Computed values

At the TASK level, near-interfacial V_O defect with one N atom added, a-SiO2 on a-InGaZnO4, model #2 (in the amorphous SiO2, 1.7 Å away from interface 1) (remark: one site in one model; the same calculation in HSE06 missed its lab check) shows a (+2/+1) charge transition level above the VBM of amorphous InGaZnO4 of 0.00 eV, a (+1/0) charge transition level above the VBM of amorphous InGaZnO4 of 0.36 eV and a (0/-1) charge transition level above the VBM of amorphous InGaZnO4 of 1.62 eV.